First-principles data

* O vacancy with added H near the amorphous HfO₂/amorphous InGaZn₄O₇ interface, depth in a-InGaZn₄O₇ = 1.8 Å, relative to interface 1: HSE06 (remark: one site in one model; a lower structure may be missing; the passivant doesn't stay bonded at the defect; not checked against measurements) binding energy versus interstitial H 5.8 Å into amorphous InGaZn₄O₇, positive if bound, p-type limit with E_F at the a-InGaZn₄O₇ VBM 0.34 eV, binding energy relative to interstitial H 5.8 Å into amorphous InGaZn₄O₇, bound positive, Fermi level at the amorphous InGaZn₄O₇ conduction band edge 0.34 eV